First-principles data

1. CsSiAsTe in P6_3mc: r2SCAN magnetic moment 0.00 μB/atom
2. Ba6O in R-3: r2SCAN+rVV10 magnetic moment 0.11 μB/atom
3. KAgSe2 in P2_1/c: r2SCAN+rVV10 magnetic moment 0.00 μB/atom
4. V2W2O11 in P-1: r2SCAN+U magnetic moment 0.00 μB/atom